Relaxed structures from a DFT study of EtSH adsorbed on bare WC(0001), ending in W

They can include metastable forms and reference structures, such as a clean host or a free molecule. Learned potentials proposed many of the starting structures, and made any amorphous part.

A slab (C38H6SW48), relaxed in r2SCAN+rVV10 with the first 36 atoms held:
93
Lattice="10.0706 0 0 -5.0353 8.7213 0 0 0 29" pbc="T T F"
W 0 0 5
W 5.035 0 5
W 2.518 1.454 5
W 7.553 1.454 5
W 0 2.907 5
W 5.035 2.907 5
W -2.518 4.361 5
W 2.518 4.361 5
W 0 5.814 5
W 5.035 5.814 5
W -2.518 7.268 5
W 2.518 7.268 5
C 1.679 0 6.416
C 6.714 0 6.416
C -0.839 1.454 6.416
C 4.196 1.454 6.416
C 1.679 2.907 6.416
C 6.714 2.907 6.416
C -0.839 4.361 6.416
C 4.196 4.361 6.416
C -3.357 5.814 6.416
C 1.679 5.814 6.416
C -0.839 7.268 6.416
C 4.196 7.268 6.416
W 0 0 7.833
W 5.035 0 7.833
W 2.518 1.454 7.833
W 7.553 1.454 7.833
W 0 2.907 7.833
W 5.035 2.907 7.833
W -2.518 4.361 7.833
W 2.518 4.361 7.833
W 0 5.814 7.833
W 5.035 5.814 7.833
W -2.518 7.268 7.833
W 2.518 7.268 7.833
C 6.714 0.002 9.252
C -0.838 1.455 9.253
C 4.197 1.454 9.253
C 1.677 2.908 9.253
C 6.715 2.911 9.255
C -0.839 4.361 9.261
C 4.195 4.362 9.253
C -3.356 5.813 9.257
C 1.675 5.815 9.255
C -0.837 7.267 9.257
C 4.196 7.268 9.253
C -3.356 8.72 9.254
W 5.036 0.001 10.669
W 2.519 1.453 10.668
W 7.554 1.455 10.667
W -0.001 2.91 10.674
W 5.033 2.908 10.666
W -2.518 4.361 10.68
W 2.516 4.36 10.668
W 0 5.816 10.68
W 5.034 5.815 10.669
W -2.516 7.265 10.671
W 2.518 7.27 10.666
W -5.035 8.72 10.667
C 6.715 0.003 12.103
C 9.234 1.447 12.101
C 4.197 1.455 12.101
C 1.68 2.901 12.104
C 6.707 2.899 12.096
C -0.841 4.359 12.132
C 4.188 4.36 12.102
C 1.683 5.814 12.097
C 6.706 5.82 12.117
C -0.843 7.273 12.117
C 4.191 7.265 12.102
C -3.355 8.714 12.101
W 5.037 0.023 13.457
W 2.522 1.446 13.455
W 7.557 1.451 13.454
W 0.017 2.872 13.465
W 5.039 2.913 13.451
W 7.517 4.344 13.501
W 2.515 4.355 13.454
W 0.029 5.835 13.503
W 5.013 5.822 13.458
W -2.531 7.29 13.458
W 2.511 7.265 13.452
W 5.037 8.714 13.454
S -1.26 5.077 15.416
H -0.06 3.143 16.081
H -1.776 5.938 16.357
C -0.637 3.876 16.663
H 7.633 2.701 16.756
H 0.067 4.432 17.287
C -1.767 3.236 17.432
H 7.721 3.981 17.979
H -1.364 2.524 18.155

A slab (C38H6SW48), relaxed in r2SCAN+rVV10 with the first 36 atoms held:
93
Lattice="10.0706 0 0 -5.0353 8.7213 0 0 0 29" pbc="T T F"
W 0 0 5
W 5.035 0 5
W 2.518 1.454 5
W 7.553 1.454 5
W 0 2.907 5
W 5.035 2.907 5
W -2.518 4.361 5
W 2.518 4.361 5
W 0 5.814 5
W 5.035 5.814 5
W -2.518 7.268 5
W 2.518 7.268 5
C 1.679 0 6.416
C 6.714 0 6.416
C -0.839 1.454 6.416
C 4.196 1.454 6.416
C 1.679 2.907 6.416
C 6.714 2.907 6.416
C -0.839 4.361 6.416
C 4.196 4.361 6.416
C -3.357 5.814 6.416
C 1.679 5.814 6.416
C -0.839 7.268 6.416
C 4.196 7.268 6.416
W 0 0 7.833
W 5.035 0 7.833
W 2.518 1.454 7.833
W 7.553 1.454 7.833
W 0 2.907 7.833
W 5.035 2.907 7.833
W -2.518 4.361 7.833
W 2.518 4.361 7.833
W 0 5.814 7.833
W 5.035 5.814 7.833
W -2.518 7.268 7.833
W 2.518 7.268 7.833
C 1.681 0.004 9.255
C 6.714 0 9.253
C -0.838 1.455 9.253
C 4.194 1.454 9.257
C 1.679 2.908 9.261
C 6.712 2.908 9.254
C -0.838 4.36 9.253
C 4.195 4.362 9.257
C -3.357 5.816 9.253
C 1.681 5.812 9.255
C -0.838 7.268 9.253
C 4.197 7.269 9.253
W 0 0.002 10.668
W 5.036 -0.001 10.669
W 2.518 1.453 10.681
W 7.552 1.453 10.666
W 0.003 2.907 10.674
W 5.032 2.907 10.671
W -2.519 4.362 10.667
W 2.519 4.361 10.68
W 0 5.813 10.668
W 5.036 5.816 10.669
W -2.516 7.267 10.666
W 2.519 7.269 10.666
C 4.202 1.449 12.117
C 9.225 1.452 12.1
C 1.677 2.905 12.131
C 6.708 2.905 12.101
C -0.846 4.358 12.103
C 4.202 4.36 12.116
C -3.356 5.816 12.101
C 1.675 5.818 12.097
C -0.837 7.26 12.103
C 4.198 7.272 12.103
C -3.361 8.714 12.099
C 1.679 8.715 12.102
W 10.065 0.004 13.456
W 2.519 1.416 13.505
W 7.547 1.45 13.453
W -0.04 2.904 13.462
W 5.061 2.906 13.456
W 2.52 4.396 13.502
W 7.545 4.362 13.454
W -0.004 5.809 13.456
W 5.052 5.828 13.455
W -2.516 7.273 13.452
W 2.517 7.261 13.452
W 0.016 8.706 13.458
S 2.571 2.91 15.421
H 4.818 2.866 16.183
H 1.529 2.931 16.307
C 3.874 2.98 16.731
H 3.944 5.128 16.821
H 3.728 2.092 17.349
C 3.805 4.28 17.495
H 2.844 4.395 18
H 4.591 4.307 18.253

A slab (C38H6SW48), relaxed in r2SCAN+rVV10 with the first 36 atoms held:
93
Lattice="10.0706 0 0 -5.0353 8.7213 0 0 0 29" pbc="T T F"
W 0 0 5
W 5.035 0 5
W 2.518 1.454 5
W 7.553 1.454 5
W 0 2.907 5
W 5.035 2.907 5
W -2.518 4.361 5
W 2.518 4.361 5
W 0 5.814 5
W 5.035 5.814 5
W -2.518 7.268 5
W 2.518 7.268 5
C 1.679 0 6.416
C 6.714 0 6.416
C -0.839 1.454 6.416
C 4.196 1.454 6.416
C 1.679 2.907 6.416
C 6.714 2.907 6.416
C -0.839 4.361 6.416
C 4.196 4.361 6.416
C -3.357 5.814 6.416
C 1.679 5.814 6.416
C -0.839 7.268 6.416
C 4.196 7.268 6.416
W 0 0 7.833
W 5.035 0 7.833
W 2.518 1.454 7.833
W 7.553 1.454 7.833
W 0 2.907 7.833
W 5.035 2.907 7.833
W -2.518 4.361 7.833
W 2.518 4.361 7.833
W 0 5.814 7.833
W 5.035 5.814 7.833
W -2.518 7.268 7.833
W 2.518 7.268 7.833
C 1.676 0 9.258
C 6.715 0.003 9.254
C -0.84 1.454 9.263
C 4.194 1.454 9.254
C 1.676 2.908 9.257
C 6.715 2.905 9.254
C -0.837 4.357 9.255
C 4.196 4.361 9.253
C -3.355 5.814 9.252
C 1.68 5.815 9.252
C -0.839 7.268 9.252
C 4.198 7.272 9.255
W -0.001 0 10.682
W 5.035 0 10.665
W 2.514 1.454 10.67
W 7.556 1.454 10.678
W 0 2.907 10.681
W 5.035 2.907 10.667
W 2.519 4.362 10.668
W 7.553 4.358 10.668
W 0.002 5.816 10.664
W 5.038 5.814 10.664
W -2.517 7.267 10.669
W 2.518 7.271 10.666
C 6.708 0.002 12.105
C 4.187 1.452 12.097
C 9.226 1.451 12.144
C 1.686 2.909 12.116
C 6.709 2.902 12.11
C -0.841 4.367 12.094
C 4.197 4.364 12.099
C -3.353 5.806 12.1
C 1.682 5.819 12.1
C -0.839 7.261 12.099
C 4.194 7.258 12.095
C -3.348 8.715 12.118
W 0.003 5.809 13.449
W 5.041 5.82 13.449
W 2.515 7.268 13.45
W -0.01 8.717 13.448
W 2.547 1.454 13.456
W 7.505 1.451 13.491
W 0.012 2.946 13.499
W 5.022 2.91 13.451
W -2.517 4.359 13.453
W 2.538 4.379 13.455
W -2.498 7.246 13.458
W 5.043 8.678 13.503
S 0.245 1.454 15.395
H 7.464 2.031 15.735
H 7.6 0.28 16.179
H 1.385 1.47 16.165
C 7.78 1.3 16.516
C -0.858 1.526 16.897
H -0.68 2.518 17.316
H 7.109 1.51 17.352
H 9.598 0.758 17.569

A slab (C38H6SW48), relaxed in r2SCAN+rVV10 with the first 36 atoms held:
93
Lattice="10.0706 0 0 -5.0353 8.7213 0 0 0 29" pbc="T T F"
W 0 0 5
W 5.035 0 5
W 2.518 1.454 5
W 7.553 1.454 5
W 0 2.907 5
W 5.035 2.907 5
W -2.518 4.361 5
W 2.518 4.361 5
W 0 5.814 5
W 5.035 5.814 5
W -2.518 7.268 5
W 2.518 7.268 5
C 1.679 0 6.416
C 6.714 0 6.416
C -0.839 1.454 6.416
C 4.196 1.454 6.416
C 1.679 2.907 6.416
C 6.714 2.907 6.416
C -0.839 4.361 6.416
C 4.196 4.361 6.416
C -3.357 5.814 6.416
C 1.679 5.814 6.416
C -0.839 7.268 6.416
C 4.196 7.268 6.416
W 0 0 7.833
W 5.035 0 7.833
W 2.518 1.454 7.833
W 7.553 1.454 7.833
W 0 2.907 7.833
W 5.035 2.907 7.833
W -2.518 4.361 7.833
W 2.518 4.361 7.833
W 0 5.814 7.833
W 5.035 5.814 7.833
W -2.518 7.268 7.833
W 2.518 7.268 7.833
C 1.679 0 9.254
C 6.714 0.001 9.254
C 4.199 1.458 9.257
C 9.23 1.451 9.252
C 1.68 2.908 9.252
C 6.711 2.909 9.26
C -0.841 4.361 9.252
C 4.2 4.361 9.268
C 1.681 5.814 9.252
C 6.711 5.813 9.259
C -0.841 7.271 9.252
C 4.199 7.264 9.257
W 5.036 0.004 10.666
W 2.518 1.455 10.667
W 7.552 1.453 10.668
W -0.001 2.903 10.657
W 5.036 2.909 10.688
W 2.517 4.361 10.673
W 7.551 4.361 10.675
W 0 5.819 10.658
W 5.036 5.813 10.687
W -2.518 7.27 10.666
W 2.519 7.267 10.668
W 5.036 8.718 10.666
C 1.68 0.005 12.099
C 9.229 1.444 12.096
C 4.19 1.458 12.114
C 1.671 2.89 12.09
C 6.713 2.902 12.124
C -0.82 4.36 12.073
C -3.352 5.817 12.119
C 1.672 5.827 12.092
C -0.84 7.276 12.096
C 4.189 7.263 12.113
C 1.68 8.715 12.1
C 4.184 4.36 12.151
W -0.005 2.896 13.436
W -0.008 5.824 13.438
W 5.033 0.004 13.452
W 2.502 1.43 13.453
W 7.564 1.436 13.454
W 5.04 2.853 13.528
W -2.435 4.363 13.462
W 2.411 4.359 13.461
W 5.042 5.867 13.519
W -2.506 7.283 13.451
W 2.502 7.29 13.455
W 5.032 8.718 13.452
H 6.06 4.367 14.338
S 4.012 4.376 15.209
H 1.984 5.946 16.74
H 3.548 6.763 16.879
C 3.659 4.613 17.006
C 2.952 5.924 17.243
H 3.064 3.741 17.279
H 4.637 4.559 17.483
H 2.792 6.053 18.316

A slab (C38H6SW48), relaxed in r2SCAN+rVV10 with the first 36 atoms held:
93
Lattice="10.0706 0 0 -5.0353 8.7213 0 0 0 29" pbc="T T F"
W 0 0 5
W 5.035 0 5
W 2.518 1.454 5
W 7.553 1.454 5
W 0 2.907 5
W 5.035 2.907 5
W -2.518 4.361 5
W 2.518 4.361 5
W 0 5.814 5
W 5.035 5.814 5
W -2.518 7.268 5
W 2.518 7.268 5
C 1.679 0 6.416
C 6.714 0 6.416
C -0.839 1.454 6.416
C 4.196 1.454 6.416
C 1.679 2.907 6.416
C 6.714 2.907 6.416
C -0.839 4.361 6.416
C 4.196 4.361 6.416
C -3.357 5.814 6.416
C 1.679 5.814 6.416
C -0.839 7.268 6.416
C 4.196 7.268 6.416
W 0 0 7.833
W 5.035 0 7.833
W 2.518 1.454 7.833
W 7.553 1.454 7.833
W 0 2.907 7.833
W 5.035 2.907 7.833
W -2.518 4.361 7.833
W 2.518 4.361 7.833
W 0 5.814 7.833
W 5.035 5.814 7.833
W -2.518 7.268 7.833
W 2.518 7.268 7.833
C 6.714 0.003 9.254
C -0.84 1.454 9.254
C 4.199 1.455 9.255
C 1.677 2.906 9.253
C 6.715 2.909 9.265
C -0.841 4.362 9.258
C 4.197 4.361 9.254
C -3.355 5.813 9.258
C 1.677 5.814 9.253
C -0.839 7.268 9.258
C 4.196 7.266 9.253
C -3.356 8.72 9.253
W 5.036 0.001 10.671
W 2.518 1.453 10.663
W 7.554 1.454 10.676
W -0.002 2.907 10.67
W 5.035 2.909 10.676
W -2.517 4.363 10.681
W 2.515 4.36 10.662
W 0 5.815 10.671
W 5.036 5.813 10.67
W -2.517 7.268 10.671
W 2.517 7.268 10.663
W 5.035 8.719 10.662
C 1.675 0.003 12.089
C 4.196 1.447 12.102
C -0.829 1.452 12.099
C 1.673 2.901 12.099
C 6.71 2.901 12.143
C -0.832 4.354 12.116
C 4.19 4.369 12.099
C 1.683 5.813 12.089
C 6.704 5.817 12.116
C -0.836 7.273 12.115
C 4.193 7.26 12.099
C 1.672 8.718 12.102
W 2.519 1.437 13.447
W 2.511 4.366 13.444
W 2.503 7.261 13.447
W -5.027 8.718 13.444
W 7.588 1.397 13.481
W 0.037 2.889 13.459
W 4.968 2.91 13.481
W -2.494 4.402 13.492
W 0.029 5.813 13.465
W 5.001 5.837 13.459
W -2.533 7.293 13.465
W -0.005 8.713 13.46
H -1.658 5.851 14.485
S 6.701 2.886 15.143
H 6.382 0.569 16.949
H 4.851 1.458 16.951
C 6.603 2.714 16.968
C 5.869 1.448 17.342
H 7.642 2.726 17.3
H 6.097 3.621 17.3
H 5.826 1.369 18.43

A slab (C38H6SW48), relaxed in rev-vdW-DF2 with the first 36 atoms held:
93
Lattice="10.1008 0 0 -5.0504 8.7475 0 0 0 29.087" pbc="T T F"
W 0 0 5.015
W 5.05 0 5.015
W 2.526 1.458 5.015
W 7.576 1.458 5.015
W 0 2.916 5.015
W 5.05 2.916 5.015
W -2.526 4.374 5.015
W 2.526 4.374 5.015
W 0 5.831 5.015
W 5.05 5.831 5.015
W -2.526 7.29 5.015
W 2.526 7.29 5.015
C 1.684 0 6.435
C 6.734 0 6.435
C -0.842 1.458 6.435
C 4.209 1.458 6.435
C 1.684 2.916 6.435
C 6.734 2.916 6.435
C -0.841 4.374 6.435
C 4.209 4.374 6.435
C -3.367 5.831 6.435
C 1.684 5.831 6.435
C -0.842 7.29 6.435
C 4.209 7.29 6.435
W 0 0 7.857
W 5.05 0 7.857
W 2.526 1.458 7.857
W 7.576 1.458 7.857
W 0 2.916 7.857
W 5.05 2.916 7.857
W -2.526 4.374 7.857
W 2.526 4.374 7.857
W 0 5.831 7.857
W 5.05 5.831 7.857
W -2.526 7.29 7.857
W 2.526 7.29 7.857
C 6.734 0.001 9.28
C -0.842 1.459 9.28
C 4.209 1.458 9.28
C 1.683 2.917 9.28
C 6.735 2.919 9.282
C -0.842 4.374 9.286
C 4.208 4.375 9.28
C -3.367 5.83 9.284
C 1.68 5.833 9.282
C -0.84 7.289 9.283
C 4.209 7.289 9.28
C -3.366 8.747 9.281
W -0.001 -0.001 10.7
W 5.051 0.001 10.703
W 2.526 1.458 10.7
W 7.576 1.459 10.701
W -0.001 2.919 10.706
W 5.05 2.917 10.7
W -2.526 4.374 10.71
W 2.524 4.374 10.702
W 0 5.833 10.711
W 5.05 5.832 10.703
W -2.523 7.287 10.703
W 2.525 7.291 10.701
C 6.735 0.001 12.139
C 4.211 1.46 12.138
C 9.258 1.452 12.135
C 1.687 2.912 12.138
C 6.732 2.913 12.136
C 4.204 4.373 12.139
C 1.683 5.831 12.137
C 4.203 7.287 12.14
C -3.366 8.744 12.135
C -0.842 4.373 12.16
C 6.73 5.834 12.152
C -0.844 7.291 12.152
W 5.05 0.019 13.497
W 2.53 1.454 13.495
W 7.581 1.452 13.494
W 0.015 2.886 13.498
W 5.053 2.923 13.495
W 2.526 4.368 13.495
W 7.556 4.359 13.542
W 0.021 5.841 13.544
W 5.034 5.841 13.499
W -2.54 7.316 13.493
W 2.519 7.29 13.496
W 5.05 8.745 13.494
S -1.275 5.111 15.49
H -0.03 3.201 16.185
H -1.799 5.996 16.431
H 7.678 2.675 16.782
C -0.65 3.913 16.764
H 0.018 4.491 17.419
C -1.787 3.227 17.491
H 7.684 3.949 18.031
H -1.381 2.513 18.224

A slab (C38H6SW48), relaxed in vdW-DF2 with the first 36 atoms held:
93
Lattice="10.3133 0 0 -5.1566 8.9315 0 0 0 29.6989" pbc="T T F"
W 0 0 5.12
W 5.156 0 5.12
W 2.579 1.489 5.12
W 7.735 1.489 5.12
W 0 2.977 5.12
W 5.156 2.977 5.12
W -2.579 4.466 5.12
W 2.579 4.466 5.12
W 0 5.954 5.12
W 5.156 5.954 5.12
W -2.579 7.443 5.12
W 2.579 7.443 5.12
C 1.719 0 6.571
C 6.876 0 6.571
C -0.859 1.489 6.571
C 4.297 1.489 6.571
C 1.719 2.977 6.571
C 6.876 2.977 6.571
C -0.859 4.466 6.571
C 4.297 4.466 6.571
C -3.438 5.954 6.571
C 1.72 5.954 6.571
C -0.859 7.443 6.571
C 4.297 7.443 6.571
W 0 0 8.022
W 5.156 0 8.022
W 2.579 1.489 8.022
W 7.735 1.489 8.022
W 0 2.977 8.022
W 5.156 2.977 8.022
W -2.579 4.466 8.022
W 2.579 4.466 8.022
W 0 5.954 8.022
W 5.156 5.954 8.022
W -2.579 7.443 8.022
W 2.579 7.443 8.022
C 1.72 -0.001 9.473
C 6.876 0.001 9.473
C -0.86 1.49 9.472
C 4.298 1.489 9.473
C 1.719 2.979 9.472
C 6.877 2.981 9.476
C -0.86 4.467 9.48
C 4.297 4.467 9.473
C -3.437 5.953 9.477
C 1.715 5.956 9.476
C -0.857 7.442 9.476
C 4.297 7.443 9.473
W 5.158 0 10.923
W 2.58 1.489 10.919
W 7.735 1.49 10.921
W -0.001 2.98 10.924
W 5.157 2.979 10.921
W -2.579 4.467 10.934
W 2.577 4.467 10.922
W 0 5.956 10.934
W 5.157 5.954 10.923
W -2.576 7.439 10.922
W 2.577 7.444 10.921
W 5.156 8.93 10.918
C 6.876 0 12.387
C 4.301 1.49 12.385
C 9.453 1.481 12.379
C 1.724 2.973 12.382
C 6.876 2.98 12.389
C -0.86 4.463 12.412
C 4.293 4.464 12.387
C 1.712 5.954 12.389
C 6.873 5.954 12.403
C -0.861 7.442 12.402
C 4.291 7.439 12.387
C -3.438 8.928 12.379
W 5.154 0.021 13.772
W 2.585 1.486 13.769
W 7.741 1.48 13.771
W 0.021 2.937 13.767
W 5.159 2.985 13.773
W 7.719 4.447 13.829
W 2.581 4.457 13.771
W 0.023 5.96 13.829
W 5.14 5.966 13.775
W 2.571 7.444 13.773
W -2.601 7.482 13.763
W 5.155 8.927 13.768
S -1.321 5.253 15.868
H -0.065 3.381 16.736
H -1.867 6.173 16.749
H 7.853 2.826 17.312
C -0.704 4.101 17.252
H -0.084 4.732 17.89
C -1.862 3.436 17.992
H 7.798 4.176 18.46
H -1.467 2.787 18.779

A slab (C38H6SW48), relaxed in rev-vdW-DF2 with the first 36 atoms held:
93
Lattice="10.1008 0 0 -5.0504 8.7475 0 0 0 29.087" pbc="T T F"
W 0 0 5.015
W 5.05 0 5.015
W 2.526 1.458 5.015
W 7.576 1.458 5.015
W 0 2.916 5.015
W 5.05 2.916 5.015
W -2.526 4.374 5.015
W 2.526 4.374 5.015
W 0 5.831 5.015
W 5.05 5.831 5.015
W -2.526 7.29 5.015
W 2.526 7.29 5.015
C 1.684 0 6.435
C 6.734 0 6.435
C -0.842 1.458 6.435
C 4.209 1.458 6.435
C 1.684 2.916 6.435
C 6.734 2.916 6.435
C -0.841 4.374 6.435
C 4.209 4.374 6.435
C -3.367 5.831 6.435
C 1.684 5.831 6.435
C -0.842 7.29 6.435
C 4.209 7.29 6.435
W 0 0 7.857
W 5.05 0 7.857
W 2.526 1.458 7.857
W 7.576 1.458 7.857
W 0 2.916 7.857
W 5.05 2.916 7.857
W -2.526 4.374 7.857
W 2.526 4.374 7.857
W 0 5.831 7.857
W 5.05 5.831 7.857
W -2.526 7.29 7.857
W 2.526 7.29 7.857
C 6.734 0.003 9.281
C -0.843 1.459 9.281
C 4.211 1.459 9.282
C 1.682 2.915 9.28
C 6.735 2.918 9.29
C -0.844 4.375 9.285
C 4.21 4.373 9.281
C -3.365 5.831 9.285
C 1.682 5.832 9.28
C -0.842 7.29 9.285
C 4.208 7.288 9.28
C -3.366 8.746 9.28
W 5.051 0.001 10.704
W 2.526 1.458 10.697
W 7.577 1.459 10.708
W -0.002 2.916 10.704
W 5.05 2.918 10.708
W -2.524 4.375 10.713
W 2.524 4.373 10.696
W 0 5.833 10.704
W 5.052 5.83 10.704
W -2.524 7.29 10.704
W 2.524 7.29 10.696
W -5.05 8.746 10.696
C 1.68 0.004 12.127
C 6.729 -0.001 12.139
C -0.835 1.458 12.135
C 4.211 1.453 12.139
C 1.68 2.909 12.135
C 4.205 4.38 12.135
C 1.688 5.831 12.127
C -0.84 7.294 12.149
C 4.204 7.284 12.135
C 6.731 2.911 12.173
C -0.837 4.366 12.153
C 6.725 5.832 12.153
W 2.53 1.443 13.488
W 7.608 1.408 13.524
W 0.039 2.899 13.498
W 4.991 2.919 13.524
W -2.505 4.409 13.533
W 2.521 4.378 13.485
W 0.029 5.831 13.505
W 5.016 5.858 13.498
W -2.541 7.315 13.505
W 2.51 7.286 13.488
W -5.044 8.746 13.485
W -0.006 8.737 13.5
H -1.666 5.863 14.539
S 6.721 2.894 15.206
H 6.438 0.549 17.019
H 4.88 1.417 17.017
C 6.621 2.709 17.05
C 5.905 1.426 17.415
H 7.668 2.735 17.384
H 6.097 3.614 17.388
H 5.854 1.338 18.511

A slab (C38H6SW48), relaxed in vdW-DF2 with the first 36 atoms held:
93
Lattice="10.3133 0 0 -5.1566 8.9315 0 0 0 29.6989" pbc="T T F"
W 0 0 5.12
W 5.156 0 5.12
W 2.579 1.489 5.12
W 7.735 1.489 5.12
W 0 2.977 5.12
W 5.156 2.977 5.12
W -2.579 4.466 5.12
W 2.579 4.466 5.12
W 0 5.954 5.12
W 5.156 5.954 5.12
W -2.579 7.443 5.12
W 2.579 7.443 5.12
C 1.719 0 6.571
C 6.876 0 6.571
C -0.859 1.489 6.571
C 4.297 1.489 6.571
C 1.719 2.977 6.571
C 6.876 2.977 6.571
C -0.859 4.466 6.571
C 4.297 4.466 6.571
C -3.438 5.954 6.571
C 1.72 5.954 6.571
C -0.859 7.443 6.571
C 4.297 7.443 6.571
W 0 0 8.022
W 5.156 0 8.022
W 2.579 1.489 8.022
W 7.735 1.489 8.022
W 0 2.977 8.022
W 5.156 2.977 8.022
W -2.579 4.466 8.022
W 2.579 4.466 8.022
W 0 5.954 8.022
W 5.156 5.954 8.022
W -2.579 7.443 8.022
W 2.579 7.443 8.022
C 6.876 0.003 9.474
C -0.861 1.49 9.474
C 4.3 1.49 9.475
C 1.718 2.977 9.473
C 6.876 2.979 9.484
C -0.862 4.467 9.478
C 4.299 4.465 9.474
C -3.436 5.953 9.479
C 1.718 5.955 9.473
C -0.859 7.443 9.478
C 4.297 7.441 9.473
C -3.437 8.931 9.473
W 5.158 0.003 10.924
W 2.579 1.489 10.915
W 7.737 1.49 10.929
W -0.003 2.978 10.924
W 5.157 2.979 10.93
W -2.577 4.468 10.933
W 2.577 4.465 10.915
W 0 5.956 10.924
W 5.159 5.952 10.924
W -2.577 7.444 10.924
W 2.578 7.444 10.915
W 5.157 8.93 10.915
C 1.716 0.002 12.374
C 6.873 0.001 12.387
C -0.856 1.487 12.384
C 4.299 1.487 12.387
C 1.715 2.97 12.381
C 6.873 2.973 12.429
C -0.858 4.461 12.403
C 4.294 4.468 12.384
C 1.722 5.953 12.374
C 6.87 5.953 12.403
C -0.857 7.447 12.398
C 4.293 7.436 12.381
W 7.771 1.432 13.806
W 2.585 1.472 13.763
W 0.048 2.96 13.771
W 5.09 2.98 13.807
W -2.561 4.496 13.809
W 2.575 4.47 13.76
W 0.041 5.952 13.781
W 5.118 5.987 13.771
W 2.561 7.44 13.763
W -2.601 7.477 13.781
W -5.151 8.93 13.76
W -0.009 8.915 13.773
H -1.699 5.989 14.789
S 6.861 2.95 15.543
C 6.793 2.812 17.442
H 6.587 0.65 17.5
H 5.044 1.523 17.507
H 7.838 2.841 17.746
H 6.284 3.722 17.756
C 6.073 1.538 17.872
H 6.051 1.491 18.964
